Cl/Pd(100) with 13.2 Cl atoms nm⁻² adsorbed on the originally clean surface, 1.21 nm² surface cell by r2SCAN+rVV10 (remark: a rebuilt layer, which a real surface needn't reach; from a provisional projection; its electronic state is in doubt; r2SCAN+rVV10's magnetism here may be an artefact) => mean ICOHP of the intact back bonds to Pd before the modification (lifted surface Pd bonded to 4 Cl of the added atoms) -1.06 eV, mean ICOHP of the intact back bonds to Pd after the modification (lifted surface Pd bonded to 4 Cl of the added atoms) -0.50 eV